Computed values

Compound & Symmetry & Method & Result \\
\hline
PtPd$_5$Sc$_4$ & C2/m, monoclinic & r²SCAN & calculated density 8.87 g/cm^3 \\
C$_{14}$H$_{10}$N$_4$S$_2$ & P2$_1$/c, monoclinic & r²SCAN+rVV10 & C 2p orbital occupancy per atom 2.7; centroid of the occupied C 2p PDOS (E$_{VBM}$ = 0) -5.55 eV; H 1s orbital occupancy per atom 0.7; centroid of the occupied H 1s PDOS (E$_{VBM}$ = 0) -7.22 eV; N 2p orbital occupancy per atom 3.2; centroid of the occupied N 2p PDOS (E$_{VBM}$ = 0) -5.16 eV \\
NbLiTeO$_6$ & R3, rhombohedral & r²SCAN & average volume per atom 11.3 Å3/atom \\
CrPd14Ge & P4/mmm & r²SCAN & average volume per atom 14.8 Å3/atom \\
Lu2S3 & Pnma & r²SCAN & average Bader volume per Lu atom 13.6 Å^3; average Bader volume per S atom 24.8 Å^3 \\
UCr6P4 & Pmmn & r²SCAN & highest spin moment in any atom-centred sphere 2.93 μB \\
BiSeAt & P3m1, trigonal & HSE & theoretical smallest direct band-gap energy E$_g$,dir 1.93 eV; theoretical E$_g$ (with SOC) 0.32 eV; theoretical smallest direct gap including spin–orbit coupling (SOC) 0.38 eV \\
C30H24N4 & P-1 & r²SCAN+rVV10 & average Bader volume per C atom 10.2 Å^3; average Bader volume per H atom 6.6 Å^3; average Bader volume per N atom 14.3 Å^3 \\